DFT results

LaYSiPoO4 in Pbcm by r2SCAN -> E_form -3.09 eV atom⁻¹
CsIrGa4Ge2 in P4/mmm by r2SCAN+rVV10 -> shear modulus 18 GPa, Young's modulus 46 GPa
trigonal SnZr3B5 in No. 164 by r2SCAN -> volumetric mass density 6.65 g cm⁻³, cohesive energy of the solid 6.61 eV atom⁻¹, DOS(EF) 0.14 per eV per atom
monoclinic ordered CoAsTe0.5Se0.5(1 0 0) surface in No. 4, treated as non-magnetic by r2SCAN+rVV10 -> specific surface energy 1.16 J m⁻²